- MnP-type iron arsenide (001), 8.9 Å thick layer: MACE-MPA-0 (machine-learned potential) (remark: not the ground state) surface energy γ 1.36 J/m²
- perite PbBiO2Cl (110), 20.4 Å thick layer: r²SCAN surface energy γ 0.43 J/m²